{"formula": "(11-20)-oriented trigonal In2Al2NP3 surface", "sg": "P3m1", "case": "5.8 Å thick film", "xc": "r2SCAN+D4", "E_vac − E_CBM [eV]": 4.2}
{"formula": "(110)-oriented cubic NaSrAs surface", "sg": "F-43m", "case": "10.1 Å thick film", "xc": "HSE", "E_vac − E_CBM [eV]": 2.4}